Compound; Space group; System; Theory; Remark; Surface energy [J/m²]
KU2S2F4; No. 139; (101) face; r²SCAN; -; 0.58
Sr2PtO3; No. 25; (110) face; r2SCAN+rVV10; -; 1.62
YOsIr; No. 74; (110) face; r²SCAN; -; 2.23
KVTeO6; No. 163; (0001) face; r²SCAN; -; 0.33
LaNiGe2; No. 63; (111) face, non-spin-polarized; r²SCAN; -; 1.16
Hf2Ta4Rh7Sb7; No. 1; (11-1) face; r²SCAN; may be polar; 1.79
TbCu4Ag; No. 216; (210) face; r²SCAN; -; 1.62
V48Ga15BC16; No. 42; (001) face; r²SCAN; -; 2.56
Al14As3P11; P3; (10-10) surface; r2SCAN+rVV10; -; 1.03
In3Se3S; No. 164; (0001) face; r2SCAN+rVV10; -; 0.13
Tl4AlBr3Cl4; No. 173; (10-12) face; r2SCAN+rVV10; -; 0.22
Sr3CuZn2Si3; No. 63; (312) face; LDA; -; 0.99
Sc2RuPt; No. 225; (111) face; r²SCAN; -; 2.09
Li9MgIrPd7In6; No. 3; (011) face; r2SCAN+rVV10; -; 1.18
CaLaBiO2F4; P3m1; (01-12) surface; r²SCAN; -; 0.62
pre-perovskite PbTiO3; -; (110) face; r²SCAN; -; 0.40
Ga3TcN4; No. 31; (110) face; r²SCAN; -; 1.26
Na2Mo3Se4; No. 2; (111) face; r²SCAN; -; 0.41
CuGe2N3; No. 36; (100) face; r²SCAN; may be polar; 1.62
Ti2TcFe; No. 123; (101) face; r²SCAN; -; 2.66
Zn3AsTe2; Cmc21; (001) surface; r2SCAN+rVV10; -; 0.45
Mg2TiO4; No. 91; (001) face; GGA-PBEsol; may be polar; 1.80
ScHfPt2; Fm-3m; (111) surface; r²SCAN; -; 1.44
W3Ru3C; No. 227; (311) face; r²SCAN; -; 2.73